DFT results

| formula | symmetry | system | method | remark | configurational energy relative to the ordered P3m1 structure containing 9% unlike pairs [meV atom⁻¹] |
|---|---|---|---|---|---|
| TiW2CrN4 | P3m1 | P3m1 ordering, 14% unlike pairs | RPA@PBEsol | doubtful: it includes the strain energy of another functional's geometry | -42.80 |
| NbMo2CrN4 | P3m1 | P3m1 order with 14% unlike pairs | DFT (LDA) | doubtful: it includes the strain energy of another functional's geometry | -3.572 |